DFT results

Calculations on Ba<sub>2</sub>Ag<sub>4</sub>SnGe<sub>3</sub> (barium silver tin germanide) [Amm2] with PET-MAD-S 1.6 (machine-learned potential) yield an average volume per atom of 23.9 Å^3/atom.